Crystal, Symmetry, Case, Method, Remark, Most positive stable charge [e], Lower end of the stable charge-state range [e]
AlIn₃As₄, "P4̄3m, no. 215", "Sn_As defect, ordered alloy", DD-RSH-CAM, this method missed its lab check, 1, -1